We ran r²SCAN on Ca2Pd6SiP (Pmmn, no. 59) and found that its free-carrier plasma frequency is 3.07 eV, its Fermi velocity v_F (rms) is 4.30 ×10⁵ m/s, its product of resistivity and mean free path is 23.6 ×10⁻¹⁶ Ω m², its ω_p,min is 2.62 eV, its max. plasma freq. is 3.60 eV and its resistivity scaling figure of merit ρλ for the best axis is 17.9 ×10⁻¹⁶ Ω m².

When SrCaPdAu (F-43m, no. 216) is calculated with r²SCAN, the free-carrier plasma frequency is 5.14 eV, the Fermi velocity v_F (rms) is 6.66 ×10⁵ m/s and the product of resistivity and mean free path is 13.9 ×10⁻¹⁶ Ω m².

When La3FeC4 (C2/m, no. 12) is calculated with r²SCAN, the free-carrier plasma frequency is 1.93 eV, the Fermi velocity v_F (rms) is 2.55 ×10⁵ m/s, the product of resistivity and mean free path is 36.9 ×10⁻¹⁶ Ω m², the ω_p,min is 1.40 eV, the max. plasma freq. is 2.37 eV and the resistivity scaling figure of merit ρλ for the best axis is 26.7 ×10⁻¹⁶ Ω m².

We ran r²SCAN on SrFeGaP (P4/nmm, no. 129) and found that its free-carrier plasma frequency is 4.69 eV, its Fermi velocity v_F (rms) is 6.20 ×10⁵ m/s, its product of resistivity and mean free path is 17.4 ×10⁻¹⁶ Ω m², its ω_p,min is 1.02 eV, its max. plasma freq. is 5.70 eV and its resistivity scaling figure of merit ρλ for the best axis is 12.0 ×10⁻¹⁶ Ω m².

When ordered TiTa0.5Nb2.5 (I4/mmm, no. 139) is calculated with r²SCAN, the free-carrier plasma frequency is 5.66 eV, the Fermi velocity v_F (rms) is 4.15 ×10⁵ m/s, the product of resistivity and mean free path is 7.00 ×10⁻¹⁶ Ω m², the ω_p,min is 5.15 eV, the max. plasma freq. is 6.55 eV and the resistivity scaling figure of merit ρλ for the best axis is 5.06 ×10⁻¹⁶ Ω m².

When PdAu3Al (C2/m, no. 12) is calculated with r²SCAN, the free-carrier plasma frequency is 5.59 eV, the Fermi velocity v_F (rms) is 8.29 ×10⁵ m/s, the product of resistivity and mean free path is 14.0 ×10⁻¹⁶ Ω m², the ω_p,min is 5.27 eV, the max. plasma freq. is 5.75 eV and the resistivity scaling figure of merit ρλ for the best axis is 12.1 ×10⁻¹⁶ Ω m².

When HfGa4Al (P21/m, no. 11) is calculated with r²SCAN, the free-carrier plasma frequency is 4.44 eV, the Fermi velocity v_F (rms) is 6.72 ×10⁵ m/s, the product of resistivity and mean free path is 17.9 ×10⁻¹⁶ Ω m², the ω_p,min is 3.73 eV, the max. plasma freq. is 5.23 eV and the resistivity scaling figure of merit ρλ for the best axis is 14.1 ×10⁻¹⁶ Ω m².

We ran r2SCAN+rVV10 on RbTcCl6 (R-3m) and found that its free-carrier plasma frequency is 0.92 eV, its Fermi velocity v_F (rms) is 1.76 ×10⁵ m/s, its product of resistivity and mean free path is 105 ×10⁻¹⁶ Ω m², its ω_p,min is 0.72 eV, its max. plasma freq. is 1.00 eV and its resistivity scaling figure of merit ρλ for the best axis is 89.8 ×10⁻¹⁶ Ω m².

We ran r²SCAN on LaCu2In4 (Pnma, no. 62) and found that its free-carrier plasma frequency is 3.50 eV, its Fermi velocity v_F (rms) is 5.69 ×10⁵ m/s, its product of resistivity and mean free path is 24.6 ×10⁻¹⁶ Ω m², its ω_p,min is 2.73 eV, its max. plasma freq. is 4.17 eV and its resistivity scaling figure of merit ρλ for the best axis is 18.0 ×10⁻¹⁶ Ω m².

When Heusler Co2MnSb (Fm-3m) is calculated with r²SCAN, the free-carrier plasma frequency is 5.22 eV, the Fermi velocity v_F (rms) is 8.43 ×10⁵ m/s, the product of resistivity and mean free path is 15.3 ×10⁻¹⁶ Ω m² and the spin polarization P of the electric current is 100 %.

We ran r²SCAN on CrMn2Rh (P4/mmm, no. 123) and found that its free-carrier plasma frequency is 3.77 eV, its Fermi velocity v_F (rms) is 5.16 ×10⁵ m/s, its product of resistivity and mean free path is 19.0 ×10⁻¹⁶ Ω m², its ω_p,min is 3.32 eV, its max. plasma freq. is 4.54 eV and its resistivity scaling figure of merit ρλ for the best axis is 12.6 ×10⁻¹⁶ Ω m².

When HfCu5Al7 (Imm2, no. 44) is calculated with r²SCAN, the free-carrier plasma frequency is 4.17 eV, the Fermi velocity v_F (rms) is 6.41 ×10⁵ m/s, the product of resistivity and mean free path is 19.3 ×10⁻¹⁶ Ω m², the ω_p,min is 3.42 eV, the max. plasma freq. is 5.03 eV and the resistivity scaling figure of merit ρλ for the best axis is 13.5 ×10⁻¹⁶ Ω m².

We ran r²SCAN on MnRuBe4 (F-43m) and found that its free-carrier plasma frequency is 3.81 eV, its Fermi velocity v_F (rms) is 4.53 ×10⁵ m/s, its product of resistivity and mean free path is 17.6 ×10⁻¹⁶ Ω m² and its spin polarization P of the electric current is 87 %.

When Ta4WSe10 (Cm, no. 8) is calculated with r2SCAN+rVV10, the free-carrier plasma frequency is 1.22 eV, the Fermi velocity v_F (rms) is 2.66 ×10⁵ m/s, the product of resistivity and mean free path is 97.8 ×10⁻¹⁶ Ω m², the ω_p,min is 1.08 eV, the max. plasma freq. is 1.38 eV and the resistivity scaling figure of merit ρλ for the best axis is 84.8 ×10⁻¹⁶ Ω m².

When Mo3Ni2Pt4 (C2/m, no. 12) is calculated with r²SCAN, the free-carrier plasma frequency is 3.20 eV, the Fermi velocity v_F (rms) is 2.62 ×10⁵ m/s, the product of resistivity and mean free path is 13.8 ×10⁻¹⁶ Ω m², the ω_p,min is 3.04 eV, the max. plasma freq. is 3.37 eV and the resistivity scaling figure of merit ρλ for the best axis is 12.6 ×10⁻¹⁶ Ω m².

We ran r²SCAN on VWIr3 (P-1, no. 2) and found that its free-carrier plasma frequency is 3.75 eV, its Fermi velocity v_F (rms) is 3.24 ×10⁵ m/s, its product of resistivity and mean free path is 12.7 ×10⁻¹⁶ Ω m², its ω_p,min is 3.32 eV, its max. plasma freq. is 4.28 eV and its resistivity scaling figure of merit ρλ for the best axis is 10.1 ×10⁻¹⁶ Ω m².

We ran r²SCAN on Ba6PtAu2 (P21/c, no. 14) and found that its free-carrier plasma frequency is 1.53 eV, its Fermi velocity v_F (rms) is 2.30 ×10⁵ m/s, its product of resistivity and mean free path is 52.1 ×10⁻¹⁶ Ω m², its ω_p,min is 1.37 eV, its max. plasma freq. is 1.64 eV and its resistivity scaling figure of merit ρλ for the best axis is 46.6 ×10⁻¹⁶ Ω m².

We ran r²SCAN on Y8CN3S4 (R-3m, no. 166) and found that its free-carrier plasma frequency is 4.37 eV, its Fermi velocity v_F (rms) is 6.86 ×10⁵ m/s, its product of resistivity and mean free path is 18.4 ×10⁻¹⁶ Ω m², its ω_p,min is 3.74 eV, its max. plasma freq. is 4.66 eV and its resistivity scaling figure of merit ρλ for the best axis is 16.4 ×10⁻¹⁶ Ω m².

When CrFe14Ga (Cmmm, no. 65) is calculated with r²SCAN, the free-carrier plasma frequency is 3.74 eV, the Fermi velocity v_F (rms) is 3.31 ×10⁵ m/s, the product of resistivity and mean free path is 14.7 ×10⁻¹⁶ Ω m², the ω_p,min is 3.63 eV, the max. plasma freq. is 3.83 eV and the resistivity scaling figure of merit ρλ for the best axis is 12.9 ×10⁻¹⁶ Ω m².

When Rh4Ge3P (Pm, no. 6) is calculated with r²SCAN, the free-carrier plasma frequency is 3.40 eV, the Fermi velocity v_F (rms) is 4.98 ×10⁵ m/s, the product of resistivity and mean free path is 24.0 ×10⁻¹⁶ Ω m², the ω_p,min is 1.70 eV, the max. plasma freq. is 5.10 eV and the resistivity scaling figure of merit ρλ for the best axis is 11.7 ×10⁻¹⁶ Ω m².

When SrMg3Au3 (P63/m, no. 176) is calculated with r²SCAN, the free-carrier plasma frequency is 4.05 eV, the Fermi velocity v_F (rms) is 7.26 ×10⁵ m/s, the product of resistivity and mean free path is 23.1 ×10⁻¹⁶ Ω m², the ω_p,min is 2.90 eV, the max. plasma freq. is 5.69 eV and the resistivity scaling figure of merit ρλ for the best axis is 12.6 ×10⁻¹⁶ Ω m².

We ran r²SCAN on Sc6Cu2O (P21/c) and found that its free-carrier plasma frequency is 0.41 eV, its Fermi velocity v_F (rms) is 1.27 ×10⁵ m/s, its product of resistivity and mean free path is 410 ×10⁻¹⁶ Ω m², its ω_p,min is 0.37 eV, its max. plasma freq. is 0.45 eV and its resistivity scaling figure of merit ρλ for the best axis is 359 ×10⁻¹⁶ Ω m².

When La3Sn4Bi (I4/mcm) is calculated with r²SCAN, the free-carrier plasma frequency is 2.29 eV, the Fermi velocity v_F (rms) is 3.20 ×10⁵ m/s, the product of resistivity and mean free path is 34.6 ×10⁻¹⁶ Ω m², the ω_p,min is 2.05 eV, the max. plasma freq. is 2.39 eV and the resistivity scaling figure of merit ρλ for the best axis is 31.4 ×10⁻¹⁶ Ω m².

When HfCu6Si2 (P4/mmm, no. 123) is calculated with r²SCAN, the free-carrier plasma frequency is 5.25 eV, the Fermi velocity v_F (rms) is 6.25 ×10⁵ m/s, the product of resistivity and mean free path is 12.0 ×10⁻¹⁶ Ω m², the ω_p,min is 5.00 eV, the max. plasma freq. is 5.72 eV and the resistivity scaling figure of merit ρλ for the best axis is 10.7 ×10⁻¹⁶ Ω m².